Simulation summary

DFT-HSE06 gives Ba6CeO8 [Fm-3m] a computed band gap of 4.13 eV.

the study of adsorption in HSE06 (starting from r2SCAN+rVV10's structures) predicts that a (102)-oriented surface of HgCd3Te4 [I-42m] has an adsorption energy of S by HSE06 of 0.88 eV and an adsorption energy of O less that of S by HSE06 of 1.46 eV.

DFT-r2SCAN predicts that LiTb2Pd5 [I4/mmm] has a bulk modulus of 118 GPa.

r2SCAN+rVV10 gives Bi2Nb3S6 [P63/mcm] an energy of the cheapest swap of two unlike atoms of 7.25 eV.